Computed values

| crystal | space group | case | theory | remark | result | experimental value |
|---|---|---|---|---|---|---|
| CdHgBr2I2 | Pmm2, #25 | - | PET-OMAD-S+D3(BJ) (machine-learned potential) | - | formation energy per atom -0.76 eV per atom | - |
| MnFeAlAs | P21, #4 | +2% [100] uniaxial strain, lateral dimensions fixed | PBEsol | - | density of states N(E) averaged over approximately EF ± 0.2 eV 0.611 states/eV per atom; spin polarization near EF -59.24 %; maximum local spin moment 1.948 Bohr magnetons; energy difference ΔE with respect to the unstrained lattice 4.249 meV per atom; uniaxial normal stress (compression negative) 5.277 GPa | - |
| Sn3SiO8 | C2/m, #12 | keeping the Ge3SiO8 lattice | LDA | - | calculated smallest direct gap 3.229 eV | - |
| cobalt phosphorus trisulfide | C2/m, #12 | - | rVV10 | - | calculated band-gap energy 0.00 eV | - |
| Mo2CSi | R-3m, #166 | - | r2SCAN+rVV10 | - | formation energy per atom -0.07 eV per atom | - |
| InGaNAs | Pmm2, #25 | - | PBE | - | cell parameter a 3.600 Å; cell length b 3.897 Å; cell parameter along the c axis 5.543 Å; theoretical density 5.838 g cm⁻³; ⟨dNN⟩ 2.209 Å | - |
| wurtzite boron phosphide | - | -0.5% isotropic strain within the (0001) plane | RPBE | - | hole effective mass (harmonic mean over directions) 0.364 m_0 | - |
| rhombohedral barium titanium oxide | - | +1.6% biaxial (10-10) strain at constant perpendicular cell length | SCAN | - | calculated band-gap energy 3.10 eV | unstrained BaTiO3 (P4mm): band gap 3.3 eV |
| CSi2 | Cm, #8 | - | PBEsol | - | average distance from the C site to its 4 nearest neighbors 1.903 Å | - |
| β-Si3N4 | P63/m | -1.5% uniaxial strain along [0001] | PBEsol | - | mean lateral strain ε_lat 0.280 % | - |
| AuAlS3 | Cc, #9 | - | PET-MAD-S 1.6 (machine-learned potential) | - | Hill shear modulus 27.61 GPa; polycrystalline Young's modulus (Hill) 67.56 GPa; isotropic Poisson ratio (VRH) 0.224; polycrystalline longitudinal sound velocity 3.862 km s⁻¹; aggregate shear-wave velocity VS 2.305 km s⁻¹; Debye characteristic temperature from elastic data 277.7 K | - |
| molybdenum disilicide | Fm-3m, #225 | - | rSCAN | doubtful: it includes the strain energy of another functional's geometry | relative energy E_rel (reference: P6222 structure) 826.5 meV per atom | - |